Q: What does r²SCAN give for Ni2 Si3 Zr2 (Cmcm)?
A: The mean interband ε2 from 800 to 2500 nm is 35.

Task: estimate the r²SCAN result for V1 W2 (Fmmm).
Answer: colour CIELAB (L*) 79, colour CIELAB (a*) 2, colour CIELAB (b*) 3 and colour CIELAB (C*) 3